Computed values

Q: What does r2SCAN+rVV10 give for the band of the antisymmetric C-H stretch of CH3 bonded to N (the higher in wavenumber of 2 such; 9 modes per cell) at the reacting site after the step Zn-O-H* + Hf(NMe2)4 → Zn-O-Hf(NMe2)3* + HNMe2 (earlier: ZnMe2 binds at O-H and loses Me as CH4, then H2O replaces the grafted group's Me with OH, releasing CH4) on α-cristobalite SiO2(101) slab bearing 4.9 single silanols (≡Si-OH) per square nanometer of surface (cell area 1.6 nm²) (remark: such values missed their lab check in r2SCAN+rVV10; the product may have lower forms)?
A: The mean harmonic wavenumber weighted by IR intensity is 3029 1/cm, the Morse-corrected vibrational frequency is 2898 1/cm and the harmonic vibrational frequency upon H-to-D isotopic substitution is 2243 1/cm.

Task: estimate the rev-vdW-DF2 result for the band of the in-plane vibration of H bonded to three Ru (mixed with the bend of CH bonded to two C and Ru; the lower in wavenumber of 2 such; 2 modes per cell) at the reacting site before the step C5H5* + H* → CpH (earlier: CpH dissociates at a bond to H) on clean Ru(0001) surface (cell area 1.0 nm²) (remark: such values missed their lab check in r2SCAN+rVV10).
Answer: mean harmonic wavenumber weighted by IR intensity 858 1/cm